DFT results

Crystal  Symmetry  Case  Method  Remark  Result  lab value
(001) AgS2 surface  Pa-3  film 15.3 angstroms in thickness  HISS+SOC  doubtful: it includes the strain energy of another functional's geometry  surface energy 0.2 J/m^2  -
inverse spinel magnesium indium oxide  Imma  Cu at the Mg position (Cu_Mg), 1-in-4 replacement  DFT (PBEsol)  -  net spin magnetisation per cell 1.074 μ_B; maximum spin magnetic moment on a single atom 0.658 μ_B  -
K2PtSb2  Cmcm  -  HSE06 hybrid DFT  -  calculated Eg^dir 1.169 eV  -
(001) TaPt2 surface  I4/mmm  film 16.8 angstroms in thickness  r²SCAN+SOC  -  work function 5.3 eV  -
HfSn2S4Se2  C2/m  sheet, 1 layer  HSE06+D3(BJ)  doubtful: it includes the strain energy of another functional's geometry  ΔHf -0.8 eV/atom  -
HfTiMoNi  F-43m  -  DFT (PBEsol)  -  incompressibility 176 GPa  -
(110) Co3CuAl4 surface  P2/m  film 4.6 angstroms in thickness  r2SCAN meta-GGA  -  surface energy 1.7 J/m^2  -
Ra2LaOsO6  Fm-3m  -  HISS  not the ground state  calculated largest energy gap near the Fermi level 2.823 eV; calculated electronic gap between occupied and empty levels 2.823 eV; maximum spin magnetic moment on a single atom 1.797 μ_B  -
TaCoP  Pnma  -  PBEsol+DMFT  -  largest paramagnetic-state d-shell local moment at long times 0.145 μ_B; highest instantaneous on-site magnetic moment of the d electrons 1.365 μ_B; QP mass enhancement 1.209  -
Co2PdNi  P3m1  Cu at the Pd position (Cu_Pd) (next to 3 Co and 9 Pd), 25% Cu-doped  r2SCAN meta-GGA  -  DOS spin polarization near EF -63.84 %; net spin magnetisation per cell 18.35 μ_B; maximum spin magnetic moment on a single atom 2.053 μ_B  -
Ge3Si6C  Imm2  neutral Si on the Ge site (Si_Ge) (site 1 of 3), 50-atom simulation cell  r2SCAN meta-GGA  -  mean radial displacement of the defect's first coordination shell (positive outward) -0.032 angstrom; displacement d_max of the most displaced host atom 0.034 angstrom  -
ScPdP  P31m  -  HISS  doubtful: the average over energy may be far from the value at the Fermi level itself, and can even change the other way  density of states N(E) averaged over approximately EF ± 0.4 eV 0.100 states/eV per atom  -
InGaSSe2  R3m  -  rev-vdW-DF2  -  directional harmonic mean hole mass ⟨1/mh*⟩⁻¹ 0.516 m_e  -
Y5IrZn4  P4/mmm  (110) surface, 9.9 Å film  r2SCAN meta-GGA  -  work function 3.5 eV  -
orthorhombic Ca2SnO4  Pbam  Re-for-Sn substitution, site fraction 1/4  HSE06 hybrid DFT  -  calculated electronic gap between occupied and empty levels 1.962 eV; net spin magnetisation per cell 3 μ_B; maximum spin magnetic moment on a single atom 1.798 μ_B  -
LuScNb2Si2  P4mm  -  HSE03  -  density of states N(E) averaged over approximately EF ± 0.4 eV 0.662 states/eV per atom  -
(100) NbVB surface  I4/mmm  film 4.9 angstroms in thickness  HSE06 hybrid DFT  -  density of states N(E) averaged over approximately EF ± 0.2 eV 0.716 states/eV per atom  -
γ-TaNO  -  Na at the Ta position (Na_Ta) (next to 4 N and 2 O), 1-in-16 replacement  HSE06 hybrid DFT  -  cell parameter a 13.22 angstrom; b lattice parameter 3.878 angstrom; c-axis lattice parameter 6.735 angstrom; ⟨dNN⟩ (dopant site, 6-fold coordination) 2.532 angstrom; per-atom volume change ΔV/V0 3.666 %  -
(11-20) KPbP surface  P6_3mc  film 6.2 angstroms in thickness  HISS  -  electron affinity (EA) 3.0 eV  -
Ag3Cu2  P4/mmm  Cd substituting for Ag (next to 12 Ag), 1 in 24  r²SCAN+rVV10  -  density of states N(E) averaged over approximately EF ± 0.4 eV 0.268 states/eV per atom  -
(10-11) AlB2-type chromium diboride surface  -  film 3.9 angstroms in thickness  DFT (PBEsol)  -  work function 5.2 eV  CrB2 (P6/mmm): work function 3.36 eV (thermionic constant term, thermionic emission)
WAlN2  P3m1  neutral W-on-Al antisite (site 1 of 2), 32-atom cell  MS-PBEl  -  density of states N(E) averaged over approximately EF ± 0.4 eV 0.231 states/eV per atom  -
Ti4Au4Al3Tl  P-43m  -  DFT-LDA  doubtful: it includes the strain energy of another functional's geometry  ΔE_mix vs. F-43m TiAuAl and F-43m TiAuTl -1.840 meV/atom  -
AgNCO  R-3  Fe at the Ag position (Fe_Ag), 1-in-6 replacement  HSE06 hybrid DFT  -  ΔE_sub -0.1 eV  -